Simulation summary

compound  space group  case  theory  remark  surface energy per unit area [J/m²]
CdInPSe  R3m, no. 160  (01-15) surface plane  DFT-r2SCAN  may be polar  0.73
BiInO4  P2/c  (111) surface  DFT-r2SCAN  -  0.97
Sc(NH3)Cl3  P-1, no. 2  (1 1 2) surface plane  DFT-r2SCAN  -  0.12
ZrSn15O32  Fmmm, no. 69  (0 1 0) surface plane  DFT-r2SCAN  -  1.36
ErIrSi  Pnma, no. 62  (2 0 1) surface plane  DFT-r2SCAN  -  1.70
barite-type barium manganate(VI)  -  (0 0 1) surface plane  DFT-r2SCAN  -  0.36
Y5In2O2  Imma, no. 74  (0 0 1) surface plane  DFT-r2SCAN  -  0.98
calcium ferrite-type strontium scandate  -  (0 0 1) surface plane  DFT-r2SCAN  -  1.22
Ra4CaHf5O15  R-3m, no. 166  (01-12) surface plane  DFT-r2SCAN  -  1.25
Mn4Fe3Al  Cm  (111) surface  DFT-r2SCAN  -  2.09
Fe2Ni  Cmcm, no. 63  (0 1 0) surface plane  DFT-r2SCAN  -  2.35
delta3-molybdenum mononitride  -  (10-10) surface plane  r2SCAN+rVV10  -  2.69
ErMgAu  P-62m, no. 189  (0001) surface plane  DFT-r2SCAN  -  1.17
La5Ge2C2  Pnma  (111) surface  r2SCAN+rVV10  perhaps lowered by a distortion  1.02
Sc2NiAg  P4/mmm, no. 123  (0 0 1) surface plane, nonmagnetic calculation  DFT-r2SCAN  -  1.23
TiGe2  Cmcm  (131) surface  DFT-r2SCAN  -  1.11